PBE+D3(BJ) gives TiSn3S4Se4 [P3m1] (-1.5% isotropic strain within the (0001) plane) a strain energy E_s of 4.826 meV/atom and an average in-plane normal stress (+ tensile, − compressive) of -2.195 GPa.